{"compound": "CoSi", "space_group": "P2₁3, no. 198", "system": "isolated [110] nanowire with a diameter of 0.55 nm, made, 14-atom Co₇Si₇ repeat unit, axial transport at 300 K", "method": "RPBE on rescaled r2SCAN geometries", "remark": "not checked against measurements; partly reconstructed from the ideal cut", "ballistic conductance [G₀]": 1.24, "Sharvin conductance per unit area [×10¹⁵ S/m²]": 0.392, "ballistic conductance per area normalized to the bulk value": 5.19, "ratio of electrical conductivity to that of the bulk for a common constant relaxation time": 5.47, "relative contribution of the majority spin channel to the total ballistic conductance [%]": 54}
{"compound": "PtSi", "space_group": "Pnma, no. 62", "system": "isolated [010] nanowire with a diameter of 1.03 nm, made, 20-atom Pt₁₀Si₁₀ repeat unit, axial transport at 300 K", "method": "r²SCAN", "remark": "not checked against measurements", "ballistic conductance [G₀]": 6.11, "Sharvin conductance per unit area [×10¹⁵ S/m²]": 0.566, "ballistic conductance per area normalized to the bulk value": 1.32, "ratio of electrical conductivity to that of the bulk for a common constant relaxation time": 0.868}
{"compound": "Os", "space_group": "P6₃/mmc, no. 194", "system": "isolated [0001] nanowire with a diameter of 0.73 nm, made, 13 atoms/cell, 300 K, I ∥ wire axis", "method": "PBEsol + non-self-consistent spin-orbit coupling on rescaled r2SCAN geometries", "remark": "not checked against measurements; functionals differ widely on its moments", "ballistic conductance for a Fermi level shift of -0.2 eV [G₀]": 6.14, "ballistic conductance for a Fermi level shift of -0.1 eV [G₀]": 7.36, "ballistic conductance for a Fermi level shift of +0.1 eV [G₀]": 5.48, "ballistic conductance for a Fermi level shift of +0.2 eV [G₀]": 5.69}
{"compound": "Ir", "space_group": "Fm3̄m, no. 225", "system": "isolated [100] nanowire with a diameter of 1 nm, made, 21 atoms/cell, 300 K, I ∥ wire axis", "method": "PBEsol + non-self-consistent spin-orbit coupling on rescaled r2SCAN geometries", "remark": "not checked against measurements", "ballistic conductance [G₀]": 7.90, "Sharvin conductance per unit area [×10¹⁵ S/m²]": 0.794, "ballistic conductance per area normalized to the bulk value": 0.407, "ratio of electrical conductivity to that of the bulk for a common constant relaxation time": 0.157}
{"compound": "CoAl", "space_group": "Pm-3m", "system": "free-standing 1.74 nm diameter [100] nanowire, 60 atoms per repeat, as Al30Co30, 300 K, current along the wire", "method": "r2SCAN on rescaled PBEsol geometries", "remark": "not checked against measurements; the k-mesh may miscount a channel", "ballistic conductance for a Fermi level shift of -0.2 eV [G₀]": 18.2, "ballistic conductance for a Fermi level shift of -0.1 eV [G₀]": 15.5, "ballistic conductance for a Fermi level shift of +0.1 eV [G₀]": 14.4, "ballistic conductance for a Fermi level shift of +0.2 eV [G₀]": 15.9}
{"compound": "Ru", "space_group": "P6₃/mmc, no. 194", "system": "isolated [101̄0] nanowire with a diameter of 0.86 nm, made, 20 atoms/cell, 300 K, I ∥ wire axis", "method": "r²SCAN", "remark": "not checked against measurements; magnetic here, unlike the bulk, perhaps spuriously; functionals differ widely on its moments; a lower magnetic state may have been missed", "ballistic conductance for a Fermi level shift of -0.2 eV [G₀]": 6.01, "ballistic conductance for a Fermi level shift of -0.1 eV [G₀]": 5.98, "ballistic conductance for a Fermi level shift of +0.1 eV [G₀]": 5.22, "ballistic conductance for a Fermi level shift of +0.2 eV [G₀]": 5.34}
{"compound": "NbAs", "space_group": "I4₁md, no. 109", "system": "isolated [100] nanowire with a diameter of 1.25 nm, made, 24-atom Nb₁₂As₁₂ repeat unit, axial transport at 300 K", "method": "r²SCAN", "remark": "not checked against measurements; partly reconstructed from the ideal cut; magnetic here, unlike the bulk, perhaps spuriously; functionals differ widely on its moments; its moments gain little, and may vanish with more k-points", "ballistic conductance [G₀]": 3.80, "Sharvin conductance per unit area [×10¹⁵ S/m²]": 0.240, "ballistic conductance per area normalized to the bulk value": 4.76, "ratio of electrical conductivity to that of the bulk for a common constant relaxation time": 2.42, "relative contribution of the majority spin channel to the total ballistic conductance [%]": 67}
{"compound": "TaN", "space_group": "P6̄m2, no. 187", "system": "isolated [21̄1̄0] nanowire with a diameter of 0.92 nm, made, 18-atom Ta₉N₉ repeat unit, axial transport at 300 K", "method": "RPBE on rescaled r2SCAN geometries", "remark": "not checked against measurements; functionals differ widely on its moments; another spin state competes", "ballistic conductance [G₀]": 4.14, "Sharvin conductance per unit area [×10¹⁵ S/m²]": 0.477, "ballistic conductance per area normalized to the bulk value": 11.5, "ratio of electrical conductivity to that of the bulk for a common constant relaxation time": 11.6, "relative contribution of the majority spin channel to the total ballistic conductance [%]": 40}